Simulation summary

1. orthorhombic PuGa₄ [Imma, orthorhombic]: r2SCAN meta-GGA Im ε_inter at ħω = 3 eV 18, Im ε_inter at ħω = 5 eV 8.6